Computed values

r²SCAN predicts that S substituting for Ru at the Σ3 (111)[1-10] symmetric tilt grain boundary in RuAl with the CsCl structure (most stable site, one solute atom per 0.62 nm²) has a distance between the sulfur solute and its closest ruthenium neighbor of 2.27 Å, a distance between the sulfur solute and its closest aluminum neighbor of 2.52 Å, a Bader charge of solute S of -1.22 e and a Voronoi volume of the S solute of 13.8 Å³.